Calculated properties

TaC (Fm-3m), randomly placed Cu atoms on Ta sites, 2.9 per 100 lattice sites, or 6% of the Ta sites by PBEsol → typical distance from Cu to the nearest Cu 4.43 Å, typical distance from Cu to the nearest Ta 2.91 Å, typical distance from Cu to the nearest C 2.10 Å, typical distance from Ta to the nearest Ta 3.10 Å, typical distance from Ta to the nearest C 2.19 Å, typical distance from C to the nearest C 3.11 Å